Computed values

KAsZr2O6 (#38), at 6 GPa by TPSS -> computed Eg 3.44 eV
Pd2Cu3Ni2 (#160) by DFT (PBEsol) -> computed Eg 0.00 eV
CrMoP2 (#187), P-6m2 ordered phase, 19% dissimilar pairs by DFT (PBEsol) -> computed Eg 0.00 eV
pyrite-type silicon(IV) oxide by hybrid DFT (HSE06) -> computed Eg 6.65 eV; vs measured: SiO2 (amorphous): band gap = 8.9 eV (approximate)
PbSnZnS3 (I4mm) by DFT (r2SCAN) -> computed Eg 0.15 eV
TiTe3 (titanium tritelluride) (#123), (110)-plane biaxial strain: +1% by SCAN+rVV10 -> computed Eg 0.00 eV
MgIrAgIn (#111) by DFT (PBEsol) -> computed Eg 0.00 eV
Pb3ZrSn2O9 (#8) by DFT (PBEsol) -> computed Eg 2.99 eV
Li2SiTeO6 (R3) by DFT (PBEsol) -> computed Eg 3.50 eV
C6H4INO2 (#2), at 1.5 GPa by M08-HX -> computed Eg 5.88 eV
CuNbO3 (#148) by CAM-B3LYP -> computed Eg 5.19 eV; vs measured: CuNbO3 (monoclinic, C2/m): band gap = 2.0 eV
Pd3Pt9Al4 (#38) by DFT (LDA) -> computed Eg 0.00 eV
Hg2C (#225) by LAK -> computed Eg 0.00 eV
Mn2GeSe4 (#121), ε = -2.4% along [001], all other strain components zero by hybrid DFT (HSE06) -> computed Eg 1.96 eV
InSnBi (#107) by hybrid DFT (HSE06) -> computed Eg 0.00 eV
Zn2Al2S2Se3 (#164) by r2SCANh -> computed Eg 1.38 eV
TiSn2 (Fddd) by hybrid DFT (HSE06) -> computed Eg 0.00 eV
MnCoC2 (#38), at 6 GPa by HISS -> computed Eg 0.00 eV
MgS (P3m1) by HISS+SOC -> computed Eg 5.07 eV
SnCdS2 (P-3m1) by hybrid DFT (HSE06) -> computed Eg 0.61 eV
Ca8BiSbTe4Br2 (#21) by DFT (r2SCAN) -> computed Eg 0.83 eV
Ta2Se3 (#11), +3% (001) biaxial strain, out-of-plane dimension fixed by hybrid DFT (HSE06) -> computed Eg 0.00 eV
C12H8N2Te4 (P-1), at 1 GPa by DFT (r2SCAN) -> computed Eg 0.00 eV
AlBiO3 (#164) by hybrid DFT (HSE06) -> computed Eg 2.48 eV